Computed values

zinc selenide, H interstitial defect, charge -1, C2v symmetry, atom: the defect's H, with 2 Zn as neighbours by r²SCAN (remark: the structure may be metastable in r2SCAN) => bond angle Zn-H-Zn 115 degrees
dimerized Si(100) (2×1) with a single H chemisorbed on every dimer atom, one impact of a neutral 50 eV Ar atom, normal-incidence trajectory, lateral offset 0.35 Å from H (1.4 Å above top) and 0.28 Å from Si (at top), T = 0 K, evaluated when the force on the projectile is greatest by r²SCAN (remark: not checked against measurements; one trajectory, not a mean) => potential energy (relative to the slab at rest and the projectile far away) 18.34 eV
Se vacancy with added 2 F near the interface of amorphous Al2O3 on monolayer WSe2, distance to interface 1 = 1.6 Å, in 1L-WSe₂ by HSE06+D3(BJ) (remark: one site in one model; the passivant doesn't stay bonded at the defect; this method missed its lab check) => isotropic W-183 hyperfine coupling of the atom with the most spin (charge state -3) -4.8 MHz
TS1 for Ga–As cleavage by HF in the GaAs cluster model Ga(OH)₂(H₂O)-AsH₂ in aqueous solution, no further explicit waters, etchant at 1 mol/L, a path on which the metal first binds the new group; at this point: Ga-F forms, Ga-O breaks and H transfer by B3LYP-D4/C-PCM => Ga-As distance (bond to the leaving group) 2.416 Å, magnitude of the imaginary frequency 165 cm-1, Ga-F distance (forming bond) 2.517 Å, angle between the forming bond and the bond to the leaving group 93 degrees
a-In–Ga–Zn–O with cation ratio In:Ga:Zn = 1:2:1, O atom (bonded to 1 In and 3 Ga; to 2 Ga without the defect; 2.67 Å from the defect) at interstitial H (charge -1; as H on metal; nearest metals Ga at 1.6 Å, Ga at 2.7 Å, Ga at 2.9 Å, Zn at 3.2 Å and Zn at 3.4 Å) by HSE06 on r2SCAN geometries (remark: such values missed their lab check; a learned potential made the glass; usually not the lowest form at this charge) => quadrupole coupling C_Q of ¹⁷O 4.40 MHz
methyl-terminated OSG (SiCOH) with Me/Si = 1.0 (Si₂₂C₂₂O₃₃H₆₆ cell), reaction Si-O + H2S → Si-SH + H-O of one molecule with one Si-O bond, site selected as typical, Si–O distance 1.62 Å, first shell of 3 O and 1 C for the attacked Si and 2 Si for the leaving O, Si–O–Si = 148° by transition-state theory on r2SCAN+rVV10 (remark: not checked against measurements; the glass is a bond-switching model; may be several orders of magnitude too high; rough, as the saddle's unstable mode wasn't resolved; no tunnelling or back reaction) => log10 of the rate constant in s⁻¹ (once the molecule is beside the bond, 25 °C) -24.7, log10 of the rate per bond in s⁻¹ (in equilibrium with the gas at 1 bar, 25 °C) -25.7
anatase titanium dioxide, Ni atom occupying a Ti lattice site, charge +1, spin 1/2, about Cs symmetry, nucleus: O with 3 Ti at 1.92 to 2.00 Å, 2.74 Å from the atom with the most spin, mean of 2 alike by r2SCAN on HSE06 geometries (remark: a lower, rearranged state exists) => quadrupole coupling eQVzz/h of ¹⁷O -1.01 MHz, net spin on the atom (in its Voronoi cell) 0.039 electrons
HfO2/SiO2 on Si0.75Ge0.25(001) strained to Si, Si dangling bond (backed by one Ge, one O and one Si) with added S (charge +1; at the Si0.75Ge0.25/SiO2 interface at the channel's upper face; nearest its centre are S at 1.0 Å, Si at 1.0 Å and O at 2.3 Å) in a stack by PBEsol on HSE06 geometries (remark: atoms' shifts narrowly missed their lab check; one small model of the interface; the alloy is an ordered stand-in; the defect has rebonded away from its first site) => initial-state Si 2p binding-energy shift caused by the defect (one atom 3.3 Å from the defect's centre) 0.90 eV, initial-state Si 2p binding-energy shift caused by the defect (one atom 3.5 Å from the defect's centre) 0.92 eV, initial-state O 1s binding-energy shift caused by the defect (one atom 3.7 Å from the defect's centre) 0.15 eV, initial-state O 1s binding-energy shift caused by the defect (one atom 3.8 Å from the defect's centre) 0.49 eV, initial-state Si 2p binding-energy shift caused by the defect (one atom 3.9 Å from the defect's centre, the lower in value of 2 sorts there) 0.08 eV, initial-state Si 2p binding-energy shift caused by the defect (mean over 2 atoms 3.9 Å from the defect's centre, the higher in value of 2 sorts there) 0.29 eV
antipolar orthorhombic (Pbca) Hf0.25Zr0.75O2 with Al on 12.5% of the cation sites and compensating vacancies on 3.12% of the O sites, stress-free, one quasi-random Zr21Hf7Al4O62 cell by r2SCAN+rVV10 (remark: not checked against measurements; a more distorted form of the stress-free polar phase is lower) => energy relative to the polar Pca21 phase 3.5 meV per formula unit
a-In–Ga–Zn–O with cation ratio In:Ga:Zn = 2:3:1, O atom (bonded to 3 In; to 4 In without the defect; 2.56 Å from the defect) at an O vacancy holding two H (charge 0; as two H on metals; the missing O was bonded to 1 In and 2 Ga; nearest metals In at 1.9 Å, Ga at 2.0 Å, Ga at 2.5 Å, Ga at 3.2 Å and Ga at 3.6 Å) by LAK on r2SCAN geometries (remark: such values missed their lab check; a learned potential made the glass; includes a lasting rearrangement of the glass) => quadrupole coupling C_Q of ¹⁷O 2.42 MHz
gas-phase conversion of WOF₄ to WO(CH₃CH₂O)F₃ via protonolysis by CH₃CH₂OH with release of HF by ωB97X-D3(BJ) => reaction entropy at 298 K and 1 bar -14.8 J/(mol K), zero-point contribution to the reaction enthalpy -6.0 kJ/mol
hydroxylated (101) face of α-cristobalite SiO₂ with 4.9 OH nm⁻² present as single silanols, band of the O-H stretch of OH bonded to Si and Zr (one mode per cell) at the reacting site before the step Zr-O-H* + Hf(NMe2)4 → Zr-O-Hf(NMe2)3* + HNMe2 (earlier: ZrCl4 binds at O-H and loses Cl as HCl, then H2O replaces the grafted group's Cl with OH, releasing HCl (three times)), cell area 1.6 nm² by rev-vdW-DF2 (remark: not checked against measurements) => infrared intensity (per cell, field normal to the surface) 13 km/mol